Task: estimate the PET-OMAD-S (machine-learned potential) result for PbGe4 (space group Imm2).
Answer: mean atomic volume 26.1 Å^3/atom

Q: What does SevenNet-0 (machine-learned potential) give for ZnGaNO (space group Pmc2$_{1}$)?
A: The mean atomic volume is 12.1 Å^3/atom.

Q: What does GGA-PBEsol give for DyAgCu$_{4}$ (space group I$\bar{4}$m2)?
A: The mean atomic volume is 14.5 Å^3/atom.

Task: estimate the GGA-PBEsol result for Ru$_{5}$Rh (space group C2/m).
Answer: mean atomic volume 13.3 Å^3/atom